Calculated properties

Q: What does r2SCAN+U give for Ti2KF7 (P4/m, #83)?
A: The computed least direct gap is 2.01 eV.

Task: estimate the HSE result for RhLiK2Cl6 (Fm-3m, #225).
Answer: computed least direct gap 2.89 eV

Task: estimate the HSE result for Sn3Rh4Sb6Se3 (R3, #146).
Answer: computed least direct gap 0.43 eV

Task: estimate the HSE result for Fe2MnTeSe3 (P1, #1).
Answer: computed least direct gap 1.70 eV

Q: What does r²SCAN give for VCuBr4 (P-42c, #112)?
A: The computed least direct gap is 1.36 eV.

Task: estimate the HSE result for cubic perovskite CaCsCl3 (Pm-3m, #221).
Answer: computed least direct gap 7.06 eV

Task: estimate the HSE result for Rb2O2 (P63/mmc, #194).
Answer: computed least direct gap 4.18 eV

Task: estimate the HSE result for VTlF6 (R-3m, #166).
Answer: computed least direct gap 2.79 eV